First-principles data

compound & space group & system & method & remark & result \\
\hline
Ca2CdO3 & No. 164 & (10-10) surface plane, 8.8 Å thick film & DFT-LDA & - & CBM depth below vacuum 2.55 eV \\
Sn2GeSi2 & P1 & Sb substituting for Sn (site 2 of 4), 1 in 12 & PET-OMAD-S+D3(BJ) (machine-learned potential) & - & substitution energy E_sub 0.40 eV \\
InSe3 & No. 1 & sheet, layer count 2 & r2SCAN+D3(BJ)-ATM & doubtful & IP 5.02 eV \\
CaYCuTe3 & No. 63 & - & HSE & - & theoretical widest DOS gap near the Fermi level E_F 1.187 eV; theoretical gap between the highest occupied and lowest unoccupied levels 1.187 eV \\
TiSe3 & P21/m & - & rev-vdW-DF2 & - & density of states N(E) averaged over approximately E_F ± 0.4 eV 0.257 states/eV per atom \\
rutile germanium oxide & - & Li replacing Ge (Li_Ge), on 1 of 8 sublattice sites & GAM & - & cell spin magnetic moment 2.969 μB; largest on-site spin moment 0.327 μB \\
La4AsTe3 & R-3m & (10-10) surface, 3.8 Å film & r²SCAN & - & density of states N(E) averaged over approximately E_F ± 0.2 eV 0.924 states/eV per atom \\
CuNiCo6Al4 & I4/mmm & - & r²SCAN & doubtful: the cells may be in different spin or electronic states, so their differences needn't come from the stated change & density of states N(E) averaged over approximately E_F ± 0.4 eV 0.676 states/eV per atom; spin polarization near E_F -51.98 %; largest on-site spin moment 1.397 μB \\
Ba2Bi2O2Se3 & C2/m & Ge substituting for Bi, 1 in 6 & GGA-PBEsol & - & substitution energy E_sub 0.67 eV \\
Ni4In3Bi3 & No. 6 & Mn replacing Ni (Mn_Ni) (site 3 of 4), x_Mn = 25% & PBEsol+DMFT & - & maximum dynamically screened moment of a d shell in the paramagnetic state 3.259 μB; largest instantaneous d-shell magnetic moment 3.447 μB \\
ordered In0.8Al0.2P0.8Sb0.2 & No. 44 & - & PET-OMat-S (machine-learned potential) & - & formation energy from the elements -0.24 eV atom⁻¹ \\
monoclinic copper germanium sulphide & - & - & r²SCAN & - & volume per atom 18.3 Å³/atom \\
GaAl3InBP6 & No. 8 & - & HSE & - & theoretical density 3.261 g/cm3; mean NN distance 2.249 Å; a-axis lattice constant 19.91 Å; lattice constant b 3.779 Å; cell parameter along the c axis 6.254 Å; angle β between the conventional lattice vectors a and c 90.20 deg \\
VWGe4 & P4/mmm & (110) surface, 9.3 Å film & GGA-PBEsol & - & density of states N(E) averaged over approximately E_F ± 0.2 eV 0.761 states/eV per atom; spin polarization near E_F -6.02 %; largest on-site spin moment 1.162 μB \\
VCo & Pm-3m & - & OFR2 & - & density of states N(E) averaged over approximately E_F ± 0.4 eV 0.885 states/eV per atom; spin polarization near E_F 70.70 %; largest on-site spin moment 1.290 μB \\
Sc7As2Te2 & No. 44 & neutral Sc vacancy (V_Sc) (5-fold site), 33-atom host supercell & r2SCAN+SOC & doubtful: the average over energy may be far from the value at the Fermi level itself, and can even change the other way & density of states N(E) averaged over approximately E_F ± 0.4 eV 0.870 states/eV per atom \\
Pd3Si & No. 82 & Ag replacing Pd (Ag_Pd) (14-fold site), x_Ag = 8.33% & HSE & - & density of states N(E) averaged over approximately E_F ± 0.4 eV 0.303 states/eV per atom \\
Cd3S2Te & Imm2 & - & r²SCAN & - & volume per atom 28.3 Å³/atom \\
Ca3Cu2Zn2Sb4 & No. 164 & neutral Cu vacancy (V_Cu), 44-atom host supercell & r²SCAN & - & density of states N(E) averaged over approximately E_F ± 0.4 eV 0.103 states/eV per atom \\
ordered Pb2SnTe1.5Se1.5 & No. 12 & - & PET-OMAD-S (machine-learned potential) & - & volume per atom 30.1 Å³/atom \\
Y6CoBi2 & No. 189 & - & r²SCAN & - & volume per atom 27.8 Å³/atom \\
CuTiGe & No. 186 & - & HSE & - & theoretical band gap E_g 0.00 eV \\
SrMg2Ir4Si4 & No. 121 & Ge replacing Si (Ge_Si), on 1 of 12 sublattice sites & GGA-PBEsol & - & density of states N(E) averaged over approximately E_F ± 0.4 eV 0.382 states/eV per atom \\
PdNi5 & No. 189 & - & MEAM (force field) & - & frequency of the lowest Γ-point optical mode (negative values denote imaginary frequencies) 142.5 cm-1 \\
Ag2Sn & P-62m & Zn substituting for Ag (13-fold site), 1 in 18 & SevenNet-l3i5 (machine-learned potential) & - & substitution energy E_sub 0.25 eV \\
Cu3PS4 & Pmn21 & Hg substituting for Cu (site 1 of 2), 1 in 12 & PET-OMat-S (machine-learned potential) & - & substitution energy E_sub 1.23 eV \\
As2O3 (diarsenic trioxide) & No. 5 & sheet, layer count 4 & rVV10 & - & direction-averaged hole mass m_h (harmonic mean) 1.335 m_e \\
ordered Ta1.5Nb0.5Ru & No. 38 & - & MACE-MPA-0 (machine-learned potential) & - & formation energy from the elements -0.28 eV atom⁻¹ \\
NbW2Ge2Si4 & No. 107 & - & MACE-MPA-0 (machine-learned potential) & - & shear modulus (VRH average) 153.1 GPa; VRH Young's modulus 375.9 GPa; elastic stiffness coefficient c11 400.5 GPa; elastic stiffness coefficient c12 156.1 GPa; elastic stiffness coefficient c13 120.4 GPa; elastic stiffness coefficient c33 477.0 GPa \\
RbScGeCl6 & No. 149 & - & DSH & - & theoretical widest DOS gap near the Fermi level E_F 6.119 eV; theoretical gap between the highest occupied and lowest unoccupied levels 6.119 eV \\
La3Ru2Sn7 & P2/m & neutral La interstitial, 24-atom cell, from the pure elements & r²SCAN & doubtful: it includes the strain energy of another functional's geometry & defect formation enthalpy ΔH_f 3.03 eV \\
SrCa2Pd2 & No. 127 & (100) surface plane, 3.9 Å thick film & WC & - & vacuum work function 1.46 eV \\